am-Ga2O3, Ga atom (neighbours O at 1.84, 1.89, 1.94, 2.00 and 2.05 Å; nearest metal Ga at 3.04 Å; 2.52 Å from the defect) at interstitial H (charge +1; as a hydroxyl; nearest metals Ga at 2.4 Å, Ga at 2.5 Å, Ga at 3.0 Å, Ga at 3.1 Å and Ga at 3.2 Å) by LAK ΔSCF on r2SCAN geometries (remark: not checked against measurements; a learned potential made the glass; without the cell's charged background, about 0.2 eV higher per unit of positive charge) → EB(Ga 2p) − ⟨EB(Ga 2p, defect-free film)⟩ 0.41 eV
amorphous gallium zinc oxide with an atomic Ga:Zn ratio of 2:1, Ga atom (with a share of the trapped electrons; neighbours O at 1.90, 1.90 and 1.92 Å; nearest metal Ga at 2.46 Å; 3.9 Å from the defect) at an O vacancy holding one H (charge -1; as H on metal; the missing O was bonded to 2 Ga and 1 Zn; nearest metals Ga at 1.6 Å, Zn at 1.8 Å, Ga at 3.1 Å, Zn at 3.4 Å and Ga at 3.5 Å) by r2SCAN ΔSCF (remark: not checked against measurements; a learned potential made the glass; metals trap two of the electrons; without the cell's charged background, about 0.2 eV higher per unit of positive charge) → EB(Ga 2p) − ⟨EB(Ga 2p, defect-free film)⟩ -0.59 eV
amorphous In-Ga-Zn oxide (In:Ga:Zn = 2:3:1), Ga atom (neighbours O at 1.86, 1.90, 1.91 and 1.99 Å; H at 1.63 Å; nearest metal Ga at 3.00 Å; 1.63 Å from the defect) at an O vacancy with one H 2.9 Å away (charge -1; as H on metal; the missing O was bonded to 2 In and 2 Ga; the metals nearest to the vacant site are Zn at 0.9 Å, In at 2.2 Å, In at 2.4 Å, Ga at 2.6 Å and Zn at 3.4 Å) by HSE06 ΔSCF on r2SCAN geometries (remark: not checked against measurements; a learned potential made the glass; metals trap two of the electrons, and in HSE06 such forms are almost never as stable as charge +1; without the cell's charged background, about 0.2 eV higher per unit of positive charge) → EB(Ga 2p) − ⟨EB(Ga 2p, defect-free film)⟩ -0.37 eV
amorphous indium gallium oxide with an atomic In:Ga ratio of 1:5, Ga atom (neighbours O at 1.86, 1.89 and 1.90 Å; H at 1.54 Å; nearest metal Ga at 3.09 Å; 1.54 Å from the defect) at an O vacancy holding one H (charge -1; as H on metal; the missing O was bonded to 3 Ga; nearest metals Ga at 1.7 Å, Ga at 1.8 Å, Ga at 2.2 Å, In at 3.2 Å and Ga at 3.4 Å) by HSE06 ΔSCF on r2SCAN geometries (remark: not checked against measurements; a learned potential made the glass; metals trap two of the electrons, and in HSE06 such forms are almost never as stable as charge +1; without the cell's charged background, about 0.2 eV higher per unit of positive charge) → EB(Ga 2p) − ⟨EB(Ga 2p, defect-free film)⟩ 0.26 eV